DFT results

Q: What does PBEsol give for Cu4Cd2Ge2SeSTe6 [Cm, no. 8] ((001) in-plane biaxial strain of +3%, no out-of-plane cell relaxation)?
A: The strain energy is 17.37 meV/atom and the average in-plane stress (tensile positive) is 3.415 GPa.

Q: What does r²SCAN give for Ga3B3As4Sb2 [P3m1] (-3.6% biaxial strain in the (0001) plane, other dimensions held)?
A: The strain energy is 34.51 meV/atom and the average in-plane stress (tensile positive) is -7.537 GPa.

Task: estimate the SevenNet-l3i5 (machine-learned potential) result for Ni2CoCuIn2 [P3m1, no. 156] (-3% isotropic strain within the (0001) plane).
Answer: strain energy 20.49 meV/atom and average in-plane stress (tensile positive) -7.832 GPa

Q: What does r²SCAN+rVV10 give for C20H16Br2 [P-1] (+1.6% biaxial strain in the (001) plane)?
A: The strain energy is 0.267 meV/atom and the average in-plane stress (tensile positive) is 0.280 GPa.